Simulation summary

LiTi4N5 (I4/m) was studied in DFT-PBEsol, where its incompressibility equals 265 GPa.
Within DFT-r2SCAN, FePt5 (Cmmm) is found to have a rigidity modulus of 90 GPa and a Young modulus of 242 GPa.
Within the bands' velocities (r²SCAN, with PBEsol's spin-orbit correction), hexagonal Ge3Sb3Sc10 (P-62m) is found to have a bare plasma frequency from the r2SCAN functional, after any correction for spin-orbit effects of 2.18 eV.
Within DFT-r2SCAN, the (001) facet of monoclinic titanium vanadium carbide Ti2V3C4 (C2/m) is found to have a WF of 3.07 eV.